Calculated properties

Compound; Symmetry; System; Theory; Density of states within about 0.4 eV of the Fermi energy [states/eV per atom]
ZrNiCu4; F-43m; V substituting for Zr, 25% V; r2SCAN-L; 0.548